{"formula": "LuB₂C (010)", "sg": "No. 55", "case": "13.5 Å slab", "xc": "r²SCAN", "mean distance to the closest neighbouring atom [Å]": 1.793, "extent of the slab's atomic coordinates along the surface normal [Å]": 12.94, "closest atom–atom distance [Å]": 1.488}
{"formula": "Nb₅Ta₆ (001)", "sg": "No. 12", "case": "18.5 Å slab", "xc": "r²SCAN", "mean distance to the closest neighbouring atom [Å]": 2.759, "extent of the slab's atomic coordinates along the surface normal [Å]": 17.33, "closest atom–atom distance [Å]": 2.551}
{"formula": "GaIn₃Te₄ (112̄0)", "sg": "No. 166", "case": "10.7 Å slab", "xc": "r²SCAN", "mean distance to the closest neighbouring atom [Å]": 2.898, "extent of the slab's atomic coordinates along the surface normal [Å]": 9.658, "closest atom–atom distance [Å]": 2.691}
{"formula": "ZnNiY₂ (110)", "sg": "No. 225", "case": "4.8 Å slab", "xc": "r²SCAN", "mean distance to the closest neighbouring atom [Å]": 2.656, "extent of the slab's atomic coordinates along the surface normal [Å]": 2.583, "closest atom–atom distance [Å]": 2.578}
{"formula": "Sn₂SiGe₂ (100)", "sg": "No. 12", "case": "9.4 Å slab", "xc": "r²SCAN", "mean distance to the closest neighbouring atom [Å]": 2.659, "extent of the slab's atomic coordinates along the surface normal [Å]": 8.922, "closest atom–atom distance [Å]": 2.542}
{"formula": "NaCl-type AmP (001)", "case": "11.2 Å slab", "xc": "PBEsol", "mean distance to the closest neighbouring atom [Å]": 2.790, "extent of the slab's atomic coordinates along the surface normal [Å]": 8.392, "closest atom–atom distance [Å]": 2.786}
{"formula": "Zr₄N₃ (100)", "sg": "No. 139", "case": "6.8 Å slab", "xc": "r²SCAN", "mean distance to the closest neighbouring atom [Å]": 2.223, "extent of the slab's atomic coordinates along the surface normal [Å]": 4.860, "closest atom–atom distance [Å]": 2.146}
{"formula": "double perovskite NbYBa₂O₆ (110)", "case": "11.9 Å slab", "xc": "r²SCAN", "mean distance to the closest neighbouring atom [Å]": 2.156, "extent of the slab's atomic coordinates along the surface normal [Å]": 11.35, "closest atom–atom distance [Å]": 1.833}
{"formula": "Au8Ag3", "sg": "C2/m", "case": "(100) surface, 8.8 Å film", "xc": "r²SCAN", "mean distance to the closest neighbouring atom [Å]": 2.834, "extent of the slab's atomic coordinates along the surface normal [Å]": 8.019, "closest atom–atom distance [Å]": 2.762}
{"formula": "FeIr2Rh", "case": "(100) film, about 8 Å thick ({110} on the underlying tetragonal axes), with Cr for the outermost Fe", "xc": "PBEsol", "mean distance to the closest neighbouring atom [Å]": 2.555, "height difference Δz between the highest and lowest atoms [Å]": 5.593, "separation between a replacement atom and the closest atom in the rest of the thin film [Å]": 2.528}
{"formula": "Pt2NiCuAl6", "sg": "Cm", "case": "(010) surface, 8.3 Å film", "xc": "r²SCAN", "mean distance to the closest neighbouring atom [Å]": 2.455, "extent of the slab's atomic coordinates along the surface normal [Å]": 6.331, "closest atom–atom distance [Å]": 2.346}
{"formula": "ZnRh₃Hf₄ (100)", "sg": "No. 139", "case": "6.9 Å slab", "xc": "r²SCAN", "mean distance to the closest neighbouring atom [Å]": 2.698, "closest atom–atom distance [Å]": 2.592}